When an Au_Hf center in m-hafnia (μ_tot(q = -2) = 1 μB, μ_tot(q = -3) = 0 μB) is calculated with HISS (remark: it has rearranged away from the named sites), the mass-weighted displacement ΔQ between charge states -2 and -3 is 13.16 amu^½ Å and the maximum ionic displacement between the -2 and -3 charge states is 0.87 Å.